Computed values

lanthanum iridium arsenide (LaIrAs) (I41md, tetragonal) / DFT-PBEsol / total magnetic moment per atom 0.00 μ_B/atom
Sc12Co6Al (Im-3) / DFT-r2SCAN / total magnetic moment per atom 0.05 μ_B/atom
Sc15LuGe16O56 (R-3m, rhombohedral) / DFT-r2SCAN / total magnetic moment per atom 0.00 μ_B/atom
silver magnesium gallium telluride (AgMgGaTe3) (Cm, monoclinic) / HSE06+D3 / total magnetic moment per atom 0.00 μ_B/atom
cesium platinum carbide (Cs2PtC2) (P-3m1, trigonal) / DFT-r2SCAN / total magnetic moment per atom 0.00 μ_B/atom
C2S2F4 (Pbca, orthorhombic) / HSE06+D3 / total magnetic moment per atom 0.00 μ_B/atom
barium bismuth oxide (Ba5Bi5O13) (C2, monoclinic) / DFT-r2SCAN / total magnetic moment per atom 0.00 μ_B/atom
BaSn2Bi intermetallic (P4/mmm, tetragonal) / r2SCAN+rVV10 / total magnetic moment per atom 0.00 μ_B/atom
CaMgZn intermetallic (Amm2, orthorhombic) / DFT-r2SCAN / total magnetic moment per atom 0.00 μ_B/atom
SrPd2Zn3 intermetallic (P6/mmm, hexagonal) / MS2 / total magnetic moment per atom 0.00 μ_B/atom
yttrium indium nitride (Y3InN2) (P63/mmc, hexagonal) / DFT (LDA) / total magnetic moment per atom 0.00 μ_B/atom
scandium titanium oxide (Sc2TiO5) (Cmcm, orthorhombic) / r2SCAN+rVV10 / total magnetic moment per atom 0.00 μ_B/atom